{"compound": "a-InGaZnO4 at a low density of 5.53 g/cm³", "system": "Zn atom (neighbours O at 1.96, 1.97, 2.02 and 2.09 Å; nearest metal Ga at 3.11 Å), sample 7, generated by quenching, no defect introduced", "method": "HSE06 ΔSCF on r2SCAN geometries", "remark": "not checked against measurements; a learned potential made the glass", "Zn 2p core-level binding energy shift relative to the Zn average in the defect-free film [eV]": 0.07}